Computed values

DFT (r2SCAN) run on LaScPt₂Zn₂ (P-3m1) finished: hyperbolic window width = 0.00 eV, average interband contribution to Im(ε) in the 800–2500 nm range = 37
DFT (r2SCAN) run on Sr₃MgZn₃ (Cmcm) finished: net magnetic moment μ = 0.05 μB/atom